Simulation summary

Task: estimate the LAK with a full core hole on r2SCAN geometries result for the mean spectrum of 8 random O atoms in amorphous In-Ga-Zn oxide (In:Ga:Zn = 2:1:2) (defect-free, quenched sample 6, 1 eV broadening, energy scale calibrated to ZnO's measured peak) (remark: not checked against measurements; a learned potential made the glass).
Answer: peak cross-section of the O K-edge absorption (1st of 2 peaks) 0.91 Mb and peak cross-section of the O K-edge absorption (2nd of 2 peaks) 0.69 Mb

Task: estimate the r2SCAN with a full core hole result for an O atom (of a hydroxyl; neighbours In at 2.19 Å (which has 6 O), In at 2.24 Å (6 O), In at 2.48 Å (6 O); H at 0.979 Å; 0.98 Å from the defect) at interstitial H (charge +1; as a hydroxyl; nearest metals In at 2.5 Å, In at 2.7 Å, In at 2.9 Å, In at 3.0 Å and In at 3.1 Å) in amorphous In-Ga oxide (In:Ga = 3:1) (1 eV broadening, energy scale calibrated to ZnO's measured peak) (remark: not checked against measurements; a learned potential made the glass).
Answer: peak cross-section of the O K-edge absorption (1st of 3 peaks) 1.31 Mb, peak cross-section of the O K-edge absorption (2nd of 3 peaks) 0.71 Mb and peak cross-section of the O K-edge absorption (3rd of 3 peaks) 0.77 Mb

Q: What does LAK with a full core hole on r2SCAN geometries give for an O atom (neighbours Zn at 1.92 Å (which has 4 O), Zn at 1.94 Å (4 O), In at 2.02 Å (4 O)) in amorphous In-Ga-Zn oxide (In:Ga:Zn = 1:3:6) (defect-free, quenched sample 7, 1 eV broadening, energy scale calibrated to ZnO's measured peak) (remark: not checked against measurements; a learned potential made the glass)?
A: The peak cross-section of the O K-edge absorption (1st of 3 peaks) is 0.82 Mb, the peak cross-section of the O K-edge absorption (2nd of 3 peaks) is 0.83 Mb and the peak cross-section of the O K-edge absorption (3rd of 3 peaks) is 0.48 Mb.

Q: What does r2SCAN with a full core hole give for an O atom (neighbours Ga at 1.81 Å (which has 4 O), Ga at 1.84 Å (4 O), Zn at 2.16 Å (4 O)) in amorphous Ga-Zn-O with Ga:Zn = 1:1 (quenched, defect-free, sample ID 1, 1 eV broadening applied, energy calibrant: measured ZnO peak) (remark: not checked against measurements; a learned potential made the glass)?
A: The peak cross-section of the O K-edge absorption (1st of 4 peaks) is 0.97 Mb, the peak cross-section of the O K-edge absorption (2nd of 4 peaks) is 1.08 Mb, the peak cross-section of the O K-edge absorption (3rd of 4 peaks) is 0.42 Mb and the peak cross-section of the O K-edge absorption (4th of 4 peaks) is 0.41 Mb.

Task: estimate the r2SCAN with a full core hole result for an O atom (neighbours Zn at 1.89 Å (which has 3 O), Zn at 2.07 Å (4 O), In at 2.29 Å (6 O), In at 2.32 Å (5 O); 2.3 Å from the defect) at an O vacancy (charge 0; the missing O was bonded to 5 Zn; nearest metals Zn at 1.7 Å, Zn at 1.8 Å, Zn at 2.0 Å, Zn at 2.1 Å and Zn at 2.5 Å) in amorphous In-Zn-O with In:Zn = 1:2 (1 eV smearing, energy calibration from the experimental ZnO peak position) (remark: not checked against measurements; a learned potential made the glass; it may ionize in a larger cell).
Answer: peak cross-section of the O K-edge absorption (1st of 3 peaks) 1.18 Mb, peak cross-section of the O K-edge absorption (2nd of 3 peaks) 0.57 Mb and peak cross-section of the O K-edge absorption (3rd of 3 peaks) 0.50 Mb

Q: What does LAK with a full core hole on r2SCAN geometries give for an O atom (neighbours Ga at 1.74 Å (which has 3 O), Zn at 1.95 Å (4 O), Zn at 2.00 Å (4 O); 3.03 Å from the defect) at an O vacancy (charge +2; the missing O was bonded to 1 In, 1 Ga and 1 Zn; nearest metals Zn at 2.2 Å, Ga at 2.5 Å, In at 2.7 Å, Ga at 3.2 Å and In at 3.4 Å) in a-InGaZnO₄ model prepared by cooling at 3 K/ps (1 eV smearing, energy calibration from the experimental ZnO peak position) (remark: not checked against measurements; a learned potential made the glass)?
A: The peak cross-section of the O K-edge absorption (1st of 4 peaks) is 0.77 Mb, the peak cross-section of the O K-edge absorption (2nd of 4 peaks) is 0.77 Mb, the peak cross-section of the O K-edge absorption (3rd of 4 peaks) is 0.82 Mb and the peak cross-section of the O K-edge absorption (4th of 4 peaks) is 0.55 Mb.

Q: What does r2SCAN with a full core hole give for an O atom (neighbours Ga at 1.84 Å (which has 4 O), Ga at 1.87 Å (4 O), Zn at 2.06 Å (2 O); 3.32 Å from the defect) at an O vacancy (charge 0; the missing O was bonded to 2 Ga and 2 Zn; nearest metals Zn at 1.6 Å, Zn at 1.6 Å, Ga at 1.9 Å, Ga at 2.5 Å and Ga at 3.5 Å) in amorphous Ga-Zn-O with Ga:Zn = 2:1 (1 eV smearing, energy calibration from the experimental ZnO peak position) (remark: not checked against measurements; a learned potential made the glass)?
A: The peak cross-section of the O K-edge absorption (1st of 3 peaks) is 1.27 Mb, the peak cross-section of the O K-edge absorption (2nd of 3 peaks) is 0.95 Mb and the peak cross-section of the O K-edge absorption (3rd of 3 peaks) is 0.39 Mb.

Task: estimate the LAK with a full core hole on r2SCAN geometries result for an O atom (of a hydroxyl; neighbours In at 2.12 Å (which has 5 O), In at 2.14 Å (5 O); H at 0.981 Å; 0.98 Å from the defect) at interstitial H (charge +1; as a hydroxyl; nearest metals In at 2.6 Å, In at 2.7 Å, In at 2.7 Å, Zn at 2.9 Å and Ga at 3.0 Å) in amorphous In-Ga-Zn oxide (In:Ga:Zn = 3:1:2) (1 eV broadening, energy scale calibrated to ZnO's measured peak) (remark: not checked against measurements; a learned potential made the glass; the structure isn't a minimum in HSE06).
Answer: peak cross-section of the O K-edge absorption (1st of 2 peaks) 0.89 Mb and peak cross-section of the O K-edge absorption (2nd of 2 peaks) 1.33 Mb

Task: estimate the r2SCAN with half a core hole result for an O atom (of a hydroxyl; neighbours Zn at 1.93 Å (which has 5 O), In at 2.10 Å (6 O); H at 0.973 Å; 0.97 Å from the defect) at interstitial H (charge +1; as a hydroxyl; nearest metals Zn at 2.6 Å, Ga at 2.8 Å, In at 2.8 Å, In at 2.8 Å and Ga at 2.9 Å) in non-crystalline In–Ga–Zn oxide with [In]:[Ga]:[Zn] = 2:1:3 (1 eV smearing, energy calibration from the experimental ZnO peak position) (remark: not checked against measurements; a learned potential made the glass; includes a lasting rearrangement of the glass).
Answer: peak cross-section of the O K-edge absorption (1st of 2 peaks) 0.50 Mb and peak cross-section of the O K-edge absorption (2nd of 2 peaks) 1.23 Mb

Task: estimate the LAK with a full core hole on r2SCAN geometries result for an O atom (of a hydroxyl; neighbours Ga at 1.90 Å (which has 4 O), Ga at 2.04 Å (5 O); H at 0.982 Å; 0.98 Å from the defect) at interstitial H (charge +1; as a hydroxyl; nearest metals Ga at 2.3 Å, Ga at 2.4 Å, Ga at 2.6 Å, Zn at 2.6 Å and Ga at 3.1 Å) in amorphous Ga-Zn-O with Ga:Zn = 5:1 (1 eV smearing, energy calibration from the experimental ZnO peak position) (remark: not checked against measurements; a learned potential made the glass).
Answer: peak cross-section of the O K-edge absorption (the only peak) 1.71 Mb

Q: What does r2SCAN with a full core hole give for an O atom (neighbours Zn at 1.90 Å (which has 4 O), Zn at 1.90 Å (4 O), In at 2.09 Å (6 O)) in amorphous In-Zn-O with In:Zn = 1:5 (quenched, defect-free, sample ID 3, 1 eV broadening applied, energy calibrant: measured ZnO peak) (remark: not checked against measurements; a learned potential made the glass)?
A: The peak cross-section of the O K-edge absorption (1st of 3 peaks) is 0.79 Mb, the peak cross-section of the O K-edge absorption (2nd of 3 peaks) is 0.86 Mb and the peak cross-section of the O K-edge absorption (3rd of 3 peaks) is 0.38 Mb.

Q: What does r2SCAN with a full core hole give for an O atom (of a hydroxyl; neighbours Ga at 1.88 Å (which has 5 O), In at 2.59 Å (6 O); H at 0.968 Å; 0.97 Å from the defect) at interstitial H (charge +1; as a hydroxyl; nearest metals Ga at 2.4 Å, Zn at 2.6 Å, In at 3.0 Å, Ga at 3.1 Å and Zn at 3.3 Å) in non-crystalline In–Ga–Zn oxide with [In]:[Ga]:[Zn] = 1:3:2 (1 eV smearing, energy calibration from the experimental ZnO peak position) (remark: not checked against measurements; a learned potential made the glass)?
A: The peak cross-section of the O K-edge absorption (1st of 2 peaks) is 1.34 Mb and the peak cross-section of the O K-edge absorption (2nd of 2 peaks) is 0.90 Mb.

Q: What does LAK with a full core hole on r2SCAN geometries give for an O atom (of a hydroxyl; neighbours In at 2.28 Å (which has 6 O), In at 2.41 Å (6 O), In at 2.48 Å (6 O); H at 0.965 Å; 0.97 Å from the defect) at interstitial H (charge +1; as a hydroxyl; nearest metals In at 2.7 Å, Zn at 2.7 Å, Zn at 2.8 Å, In at 2.8 Å and In at 2.9 Å) in amorphous In-Ga-Zn oxide (In:Ga:Zn = 4:1:1) (1 eV broadening, energy scale calibrated to ZnO's measured peak) (remark: not checked against measurements; a learned potential made the glass)?
A: The peak cross-section of the O K-edge absorption (1st of 2 peaks) is 1.24 Mb and the peak cross-section of the O K-edge absorption (2nd of 2 peaks) is 1.18 Mb.

Q: What does r2SCAN with a full core hole give for an O atom (neighbours Ga at 1.85 Å (which has 4 O), In at 2.07 Å (6 O), In at 2.14 Å (6 O)) in non-crystalline In–Ga–Zn oxide with [In]:[Ga]:[Zn] = 3:1:1 (quenched, defect-free, sample ID 5, 1 eV broadening applied, energy calibrant: measured ZnO peak) (remark: not checked against measurements; a learned potential made the glass)?
A: The peak cross-section of the O K-edge absorption (1st of 2 peaks) is 1.39 Mb and the peak cross-section of the O K-edge absorption (2nd of 2 peaks) is 0.85 Mb.

Q: What does LAK with a full core hole on r2SCAN geometries give for an O atom (neighbours Ga at 1.95 Å (which has 5 O), Ga at 1.99 Å (5 O), Ga at 2.01 Å (5 O), Ga at 2.08 Å (6 O)) in non-crystalline In–Ga–Zn oxide with [In]:[Ga]:[Zn] = 1:4:1 (quenched, defect-free, sample ID 2, 1 eV broadening applied, energy calibrant: measured ZnO peak) (remark: not checked against measurements; a learned potential made the glass)?
A: The peak cross-section of the O K-edge absorption (1st of 2 peaks) is 1.64 Mb and the peak cross-section of the O K-edge absorption (2nd of 2 peaks) is 0.80 Mb.

Task: estimate the r2SCAN with half a core hole result for an O atom (neighbours Ga at 1.85 Å (which has 4 O), Ga at 1.90 Å (5 O), In at 2.11 Å (5 O); 2.6 Å from the defect) at an O vacancy (charge +2; the missing O was bonded to 3 Ga; nearest metals Ga at 1.8 Å, Ga at 2.1 Å, Ga at 2.8 Å, In at 3.1 Å and Ga at 3.5 Å) in amorphous In-Ga-O with In:Ga = 1:2 (1 eV smearing, energy calibration from the experimental ZnO peak position) (remark: not checked against measurements; a learned potential made the glass).
Answer: peak cross-section of the O K-edge absorption (1st of 2 peaks) 1.46 Mb and peak cross-section of the O K-edge absorption (2nd of 2 peaks) 0.85 Mb